DFT results

When Ga2Se3 (space group P6_122) is calculated with r2SCAN+rVV10, the theoretical smallest direct gap is 1.61 eV. In the lab, Ga2Se3 (α, sphalerite, F-43m) shows a smallest direct gap of 2.1 eV.

We ran r2SCAN+rVV10 on AtO2RaSb (space group Cmcm) and found that its theoretical smallest direct gap is 2.74 eV, its theoretical Eg^SOC is 2.11 eV and its theoretical spin-orbit-corrected direct band-gap energy is 2.45 eV.

We ran r2SCAN on La2YCoIn (space group P4/mmm) and found that its Fermi-level DOS projected onto La 5d orbitals (per eV per La atom) is 0.80, its Fermi-level DOS projected onto La 4f orbitals (per eV per La atom) is 0.12, its Fermi-level DOS projected onto Y 4d orbitals (per eV per Y atom) is 0.82, its Fermi-level DOS projected onto Co 3d orbitals (per eV per Co atom) is 0.30, its Fermi-level DOS projected onto In 5s orbitals (per eV per In atom) is 0.013 and its Fermi-level DOS projected onto In 5p orbitals (per eV per In atom) is 1.03.

We ran r2SCAN on Ir4PtSc5 (space group P4/mmm) and found that its theoretical Eg^SOC is 0.00 eV.